Sr2Ir2CuSi3 in Amm2 by PBEsol (remark: without LO-TO splitting) => highest optical phonon frequency at Γ 406 1/cm
ordered SrS₀.₂Se₀.₈ in I4/mmm by PBEsol (remark: without LO-TO splitting) => highest optical phonon frequency at Γ 230 1/cm
MgTi2C in R-3m by PBEsol (remark: without LO-TO splitting) => highest optical phonon frequency at Γ 655 1/cm
YFeIrSi₂ in I4̄m2 by PBEsol (remark: without LO-TO splitting) => highest optical phonon frequency at Γ 443 1/cm
Ta₆WMo₅ in Immm by EAM (force field) (remark: without LO-TO splitting) => highest optical phonon frequency at Γ 231 1/cm
Pd₄BiAs₃ in Imm2 by PET-MAD-S 1.6 (machine-learned potential) (remark: without LO-TO splitting) => highest optical phonon frequency at Γ 215 1/cm
CsPb2Cl5 in Immm by PET-OMAD-S+D3(BJ) (machine-learned potential) (remark: without LO-TO splitting) => highest optical phonon frequency at Γ 237 1/cm
HfVO4 in P2/c by PBEsol (remark: without LO-TO splitting) => highest optical phonon frequency at Γ 779 1/cm
ScPdIn2 in C2/m by PET-MAD-S 1.6 (machine-learned potential) (remark: without LO-TO splitting) => highest optical phonon frequency at Γ 193 1/cm
CoTi₂Ge₂ in P4/mbm by PBEsol (remark: without LO-TO splitting) => highest optical phonon frequency at Γ 335 1/cm
AcZnAsO in P4/nmm by MACE-MPA-0 (machine-learned potential) (remark: without LO-TO splitting) => highest optical phonon frequency at Γ 417 1/cm
In2GaAlTe4 in C2 by PBEsol (remark: without LO-TO splitting) => highest optical phonon frequency at Γ 311 1/cm
Sc₃Co₂Pd in P4/mmm by SevenNet-0 (machine-learned potential) (remark: without LO-TO splitting) => highest optical phonon frequency at Γ 207 1/cm
ScAuAg in P4/mmm by PBEsol (remark: without LO-TO splitting) => highest optical phonon frequency at Γ 233 1/cm
HfTa₅Mo₄ in P4/mmm by PBEsol (remark: without LO-TO splitting) => highest optical phonon frequency at Γ 243 1/cm
Sr₃Al₂O₆ in I4/mmm by PBEsol (remark: without LO-TO splitting) => highest optical phonon frequency at Γ 719 1/cm
Ti2Mo3S10 in Cm by rVV10 (remark: without LO-TO splitting) => highest optical phonon frequency at Γ 402 1/cm
MnPd₄ in I4/m by PET-OMat-S (machine-learned potential) (remark: not the ground state; without LO-TO splitting) => highest optical phonon frequency at Γ 193 1/cm
Zr₂FeSi₂ in P4/mbm by PBEsol (remark: without LO-TO splitting) => highest optical phonon frequency at Γ 444 1/cm
ScNi₅Al₄ in P4/mmm by PBEsol (remark: without LO-TO splitting) => highest optical phonon frequency at Γ 373 1/cm
Ag₂GeSbS₄ in Pmn2₁ by PET-OMAD-S (machine-learned potential) (remark: without LO-TO splitting) => highest optical phonon frequency at Γ 306 1/cm
MgCd2Cl6 in C2/m by SevenNet-l3i5+D3(BJ) (machine-learned potential) (remark: without LO-TO splitting) => highest optical phonon frequency at Γ 287 1/cm
Ti4Ni2P3 in Amm2 by MACE-MPA-0 (machine-learned potential) (remark: without LO-TO splitting) => highest optical phonon frequency at Γ 357 1/cm
SrMgLaIn in F-43m by PET-OMAD-S (machine-learned potential) (remark: without LO-TO splitting) => highest optical phonon frequency at Γ 172 1/cm
ZrPt₇Ge₂ in I4/mmm by PBEsol (remark: without LO-TO splitting) => highest optical phonon frequency at Γ 261 1/cm
MgSc₂Ge₂ in P4/mbm by PBEsol (remark: without LO-TO splitting) => highest optical phonon frequency at Γ 296 1/cm
Pd₈Cu₃ in C2/m by PET-OMat-S (machine-learned potential) (remark: without LO-TO splitting) => highest optical phonon frequency at Γ 214 1/cm
NaCuC₂ in P4/mmm by PBEsol (remark: without LO-TO splitting) => highest optical phonon frequency at Γ 1967 1/cm
CaZrO₃ in R3c by PBEsol (remark: without LO-TO splitting) => highest optical phonon frequency at Γ 761 1/cm
Mg₄RhCu in I422 by PBEsol (remark: without LO-TO splitting) => highest optical phonon frequency at Γ 289 1/cm
NaCd₂InS₄ in I4̄2m by PET-OMAD-S (machine-learned potential) (remark: without LO-TO splitting) => highest optical phonon frequency at Γ 311 1/cm
Nb2WCN2 in P-6m2 by PET-MAD-S 1.6 (machine-learned potential) (remark: without LO-TO splitting) => highest optical phonon frequency at Γ 723 1/cm